Computed values

C8H8Cu2N8 [P21/c] by r²SCAN+rVV10 => zz component of the Cu electric-field-gradient tensor in its principal axis system -4.29 ×10²¹ V/m², Cu-site field-gradient asymmetry parameter 0.58, Cu quadrupolar coupling constant CQ (absolute value) 22.8 MHz, frequency of the uppermost Cu NQR line 12.0 MHz